Calculated properties

r²SCAN run on (10-10) ScAg3Zn2 surface (#194), 7.7 Å film finished: average DOS within approximately ±0.2 eV of the Fermi level = 0.536 states/eV per atom
DFT-LDA run on (1 0 0) UBi2 surface (#129), 11.0 Å film (remark: not the ground state) finished: average DOS within approximately ±0.2 eV of the Fermi level = 3.417 states/eV per atom, near-EF spin polarization = 84.91 %, highest spin moment of any atom = 2.276 μ_B
HSE run on (1 0 0) Sc5SbSe5 surface (#12), 17.3 Å film finished: average DOS within approximately ±0.2 eV of the Fermi level = 0.208 states/eV per atom
HSEsol run on (1 1 0) Ru2IrSi3 surface (#123), 8.3 Å film (remark: doubtful) finished: average DOS within approximately ±0.2 eV of the Fermi level = 0.163 states/eV per atom
HSE run on GeSiC (#8) finished: average DOS within approximately ±0.2 eV of the Fermi level = 0.055 states/eV per atom
DFT-LDA run on (1 0 0) Ni3CuAl2 surface (#65), 5.2 Å film finished: average DOS within approximately ±0.2 eV of the Fermi level = 0.723 states/eV per atom
HSE run on (0 0 1) Y2Au surface (#62), 13.3 Å film finished: average DOS within approximately ±0.2 eV of the Fermi level = 0.714 states/eV per atom
GGA-PBEsol run on (0 1 0) W4Mo2C3 surface (#8), 13.5 Å film finished: average DOS within approximately ±0.2 eV of the Fermi level = 0.684 states/eV per atom
HSEsol run on (1 0 0) alpha-WB surface, 6.2 Å film finished: average DOS within approximately ±0.2 eV of the Fermi level = 0.355 states/eV per atom
r²SCAN run on (1 1 0) Sc2Ag2Al surface (#65), 4.2 Å film finished: average DOS within approximately ±0.2 eV of the Fermi level = 0.856 states/eV per atom
EV93 run on (11-20) SrLaAg2Ge2 surface (#164), 6.8 Å film finished: average DOS within approximately ±0.2 eV of the Fermi level = 0.726 states/eV per atom
GGA-PBEsol run on (1 1 0) TiW4 surface (#87), 19.9 Å film finished: average DOS within approximately ±0.2 eV of the Fermi level = 0.709 states/eV per atom
r2SCAN+SOC run on (0 1 0) Y3Ir surface (#62), 9.2 Å film finished: average DOS within approximately ±0.2 eV of the Fermi level = 1.246 states/eV per atom
HSE run on (11-20) NiCuAl2 surface (#160), 5.5 Å film (remark: doubtful) finished: average DOS within approximately ±0.2 eV of the Fermi level = 0.314 states/eV per atom
GGA-PBEsol run on SrGa2Al (Pnma), (010) surface, 10.4 Å film (remark: doubtful) finished: average DOS within approximately ±0.2 eV of the Fermi level = 0.430 states/eV per atom
vdW-DF3-opt1 run on TiNb2 (Cmcm) finished: average DOS within approximately ±0.2 eV of the Fermi level = 1.515 states/eV per atom
HISS run on (1 1 0) ScSbSe surface (#129), 10.7 Å film finished: average DOS within approximately ±0.2 eV of the Fermi level = 0.343 states/eV per atom
HSE run on (10-11) In2Sn7 surface (#162), 8.5 Å film finished: average DOS within approximately ±0.2 eV of the Fermi level = 0.451 states/eV per atom
r²SCAN run on CoCu2Al (R3m) finished: average DOS within approximately ±0.2 eV of the Fermi level = 0.401 states/eV per atom, Fermi-surface average of vF = 4.896 10⁵ m/s, near-EF spin polarization = -9.65 %, highest spin moment of any atom = 1.442 μ_B
DFT-LDA run on ScHfCo2 (P4/mmm) finished: average DOS within approximately ±0.2 eV of the Fermi level = 0.936 states/eV per atom, Fermi-surface average of vF = 3.370 10⁵ m/s, highest spin moment of any atom = 0.002 μ_B
r²SCAN run on (1 0 0) VMoRu surface (#129), 12.1 Å film finished: average DOS within approximately ±0.2 eV of the Fermi level = 0.890 states/eV per atom
r2SCAN+rVV10 run on IrRh2Zn (#139) finished: average DOS within approximately ±0.2 eV of the Fermi level = 0.675 states/eV per atom, Fermi-surface average of vF = 3.838 10⁵ m/s
GGA-PBEsol run on Ta5Ru, (010) surface slab, about 14 Å thick ({110} on the underlying cubic axes) finished: average DOS within approximately ±0.2 eV of the Fermi level = 0.879 states/eV per atom
r²SCAN run on TiMo2 (I4/mmm) finished: average DOS within approximately ±0.2 eV of the Fermi level = 0.778 states/eV per atom, Fermi-surface average of vF = 4.892 10⁵ m/s
vdW-DF-C09 run on Pt3Ag2 (R-3m) finished: average DOS within approximately ±0.2 eV of the Fermi level = 0.848 states/eV per atom
DFT-LDA run on AuGeTe4, (100) surface slab, about 10 Å thick (on the ordered crystal's own axes) finished: average DOS within approximately ±0.2 eV of the Fermi level = 0.614 states/eV per atom
HSE run on (11-20) CoPt3 surface (#166), 6.8 Å film finished: average DOS within approximately ±0.2 eV of the Fermi level = 0.469 states/eV per atom, near-EF spin polarization = -21.65 %, highest spin moment of any atom = 2.448 μ_B
r²SCAN run on TiSiNbGe3 (C2) finished: average DOS within approximately ±0.2 eV of the Fermi level = 0.310 states/eV per atom
vdW-DF3-opt1 run on YPdGa2 (#63) finished: average DOS within approximately ±0.2 eV of the Fermi level = 0.426 states/eV per atom
HSE run on Hf2ZrNbN4 (#187) finished: average DOS within approximately ±0.2 eV of the Fermi level = 0.314 states/eV per atom
vdW-DF-cx run on (1 1 0) Ta2WMn surface (#123), 11.0 Å film finished: average DOS within approximately ±0.2 eV of the Fermi level = 0.870 states/eV per atom
r²SCAN run on (0 0 1) Mg2InBi surface (#59), 10.5 Å film (remark: doubtful) finished: average DOS within approximately ±0.2 eV of the Fermi level = 0.391 states/eV per atom